With r2SCAN+rVV10, we obtain for a S atom occupying a Se lattice site in AsGeSe (Pnna) (remark: this charge state isn't settled) a minimum S–Ge interatomic distance in charge state -2 of 2.25 angstrom and a S displacement from the ideal lattice site, charge state -2 of 0.23 angstrom.